Computed values

Compound  Space group  Case  Method  Electron affinity χ [eV]
tapiolite Ta₂FeO₆  -  (100) slab, film thickness 9.6 Å  HSE06  4.6
Cs2SeBr6  Fm-3m  (111) surface, 6.2 Å film  r²SCAN  4.1